## free-standing ZrO2(111) (cubic P-43m parent phase, thickness of 3 cation layers), clean surface, symmetry-constrained
one-shot HSE06 on r2SCAN+rVV10 orbitals and geometries results
remark: not checked against measurements; keeps its phase only while its symmetry is held; the k-mesh can miss a band edge
electron affinity from the bulk band edge for the surface with the higher vacuum level: 2.51 eV
EA (bulk band edge, lower-vacuum-level surface): 2.46 eV

## Pbcn HfO2 (100) slab in vacuum (6 cation layers), hkl in the 4.9 × 5.7 × 5.2 Å cell setting, NH-for-O substitution at 1 per 30 Å² on each face
HSE06 on r2SCAN+rVV10 geometries results
remark: not checked against measurements; sensitive to the arrangement of H; the k-mesh can miss a band edge
bulk-referenced electron affinity (average of the two surfaces): 1.19 eV

## unsupported 6-cation-layer Hf0.5Zr0.5O2 (110) slab cleaved from the tetragonal P42/nmc phase, indexing basis (a, b, c) = (3.6, 3.6, 5.2) Å, interleaved Hf and Zr planes, ε_∥ = -3% (biaxial), both faces bare
r2SCAN+rVV10 results
remark: not checked against measurements; it may have no barrier to the lower form; only metastable; the k-mesh can miss a band edge
bulk-referenced electron affinity (average of the two surfaces): 3.75 eV

## freestanding (210) film of orthorhombic TiO2 (brookite, space group Pbca) with a thickness of 6 cation layers, Miller indices referred to a 9.2 × 5.4 × 5.1 Å cell, clean surface
r2SCAN+rVV10 results
remark: not checked against measurements; the k-mesh can miss a band edge
bulk-referenced electron affinity (average of the two surfaces): 4.81 eV

## a free-standing (110) film of 10 cation layers cut from rock salt (Fm-3m) MgO, 2×2 cell, with 5 HF taken up on each face per 50 Å² cell
one-shot HSE06 on r2SCAN+rVV10 orbitals and geometries results
remark: not checked against measurements; some molecules are loosely bound and turn easily; sensitive to the arrangement of H; the k-mesh can miss a band edge
bulk-referenced electron affinity (average of the two surfaces): 2.08 eV

## unsupported (001) nanosheet of 3 cation layers taken from the θ polymorph of Al2O3 (C2/m), Miller indices referred to a 11.8 × 2.9 × 5.6 Å cell, clean surface
HSE06 on r2SCAN+rVV10 geometries results
remark: not checked against measurements; the k-mesh can miss a band edge
electron affinity from the bulk band edge for the surface with the higher vacuum level: 2.55 eV
EA (bulk band edge, lower-vacuum-level surface): 1.89 eV